The (100) surface of TiV₅ [Cmmm] (film 10.8 angstroms in thickness) was studied in HSE06, where its calculated band gap equals 0.00 eV.